Computed values

[HSE06 hybrid DFT] β-zirconium monosilicide [Cmcm], +1.2% uniaxial strain along [010]: DOS within ~0.2 eV of E_F = 0.215 states/eV per atom, average Fermi velocity = 5.970 10⁵ m/s, total energy per atom referenced to zero strain = 2.541 meV/atom, longitudinal stress in uniaxial tension (+) or compression (−) = 3.831 GPa